## GaIn2SbAs2 [P3m1, trigonal], neutral Ga_Sb (next to 3 Ga and 1 In), 36-atom host supercell, chemical potentials taken from the elemental phases
PET-OMat-S (machine-learned potential) results
formation energy E_f: 1.1 eV

## Al2In3P3As2 [Cm, monoclinic], neutral V_In (site 1 of 3), 30-atom host supercell, chemical potentials taken from the elemental phases
GGA-PBEsol results
formation energy E_f: 3.7 eV

## Sr3CaSi8 [R32], neutral Si vacancy (site 2 of 2), 24-atom cell, from the pure elements
r²SCAN results
formation energy E_f: 1.1 eV

## Ti2Zr2CN3 [R3m, rhombohedral], neutral V_N (next to 3 Ti and 3 Zr), 32-atom host supercell, chemical potentials taken from the elemental phases
GGA-PBEsol results
formation energy E_f: 3.0 eV

## Ti2NbVO8 (titanium niobium vanadium oxide) [P1, triclinic], neutral H_i, 36-atom host supercell, chemical potentials taken from the elemental phases
r²SCAN results
remark: doubtful: it includes the strain energy of another functional's geometry
formation energy E_f: 0.5 eV

## SnSi4C5 [Cm, monoclinic], neutral Cu_i, 30-atom host supercell, chemical potentials taken from the elemental phases
GGA-PBEsol results
formation energy E_f: 4.5 eV

## Ga3InN2As2 [Amm2, orthorhombic], neutral V_Ga (site 1 of 2), 32-atom host supercell, chemical potentials taken from the elemental phases
DFT-LDA results
formation energy E_f: 0.5 eV

## ZnAl6SiN8 [Pm], neutral N vacancy (site 6 of 6), 32-atom cell, from the pure elements
GGA-PBE results
formation energy E_f: 5.8 eV

## Zr8C3N5 [P1, triclinic], neutral C_N (site 5 of 5), 32-atom host supercell, chemical potentials taken from the elemental phases
GGA-PBEsol results
formation energy E_f: 2.1 eV

## Pd6GeSi2 [P3, trigonal], neutral V_Si (site 2 of 2), 27-atom host supercell, chemical potentials taken from the elemental phases
AM05 results
remark: doubtful: it includes the strain energy of another functional's geometry
formation energy E_f: 3.5 eV

## Zr2CSn MAX phase [P63/mmc, hexagonal], neutral V_C, 32-atom host supercell, chemical potentials taken from the elemental phases
r²SCAN+D3(BJ) results
remark: doubtful: it includes the strain energy of another functional's geometry
formation energy E_f: 3.4 eV

## rhombohedral bismuth ferrite [R3c, rhombohedral], neutral V_Fe, 30-atom host supercell, chemical potentials taken from the elemental phases
r²SCAN results
remark: doubtful: it includes the strain energy of another functional's geometry
formation energy E_f: 5.6 eV